| Formula | Space group | Method | Result |
|---|---|---|---|
| Na6O9Se2 | Fm-3m | r²SCAN | mean atoms-in-molecules (AIM) basin volume for Na 9.1 Å³; mean atoms-in-molecules (AIM) basin volume for Se 8.5 Å³; mean atoms-in-molecules (AIM) basin volume for O 18.6 Å³ |
| LaFeCoSi2 (lanthanum iron cobalt silicide) | I-4m2 | r²SCAN | mean atoms-in-molecules (AIM) basin volume for La 20.2 Å³; mean atoms-in-molecules (AIM) basin volume for Fe 13.8 Å³; mean atoms-in-molecules (AIM) basin volume for Co 14.1 Å³; mean atoms-in-molecules (AIM) basin volume for Si 16.9 Å³ |
| RbAs4O6I | P6/mmm | r²SCAN+rVV10 | mean atoms-in-molecules (AIM) basin volume for Rb 25.7 Å³; mean atoms-in-molecules (AIM) basin volume for As 15.6 Å³; mean atoms-in-molecules (AIM) basin volume for O 15.3 Å³; mean atoms-in-molecules (AIM) basin volume for I 42.5 Å³ |
| CuN2O6 | P-1 | r²SCAN+U+rVV10 | mean atoms-in-molecules (AIM) basin volume for Cu 9.2 Å³; mean atoms-in-molecules (AIM) basin volume for N 5.3 Å³; mean atoms-in-molecules (AIM) basin volume for O 12.4 Å³ |